{"formula": "CaPbMo2O8 (calcium lead molybdenum oxide)", "sg": "I-4, No. 82", "xc": "PBEsol+U", "remark": "doubtful: it includes the strain energy of another functional's geometry", "mixing enthalpy with respect to I41/a PbMoO4 and I41/a CaMoO4 [meV/atom]": 8.349}